Simulation summary

3C-carborundum (F4̄3m), Fe_C defect, spin-1/2 defect with net charge +1, off-site Fe in a vacancy-interstitial-type geometry / HSE06 (partly with r2SCAN force constants) + T-matrix (remark: not checked against measurements; the defect's scattering is probably a little low; a charged defect's resonance can depend on the cell's size; leaves out scattering by the defect's spin or reorientation; from a small supercell, whose images affect the defect strongly) / lowest resonant phonon-scattering frequency (sharp or broad, from the scattering phase shifts): 3.8 THz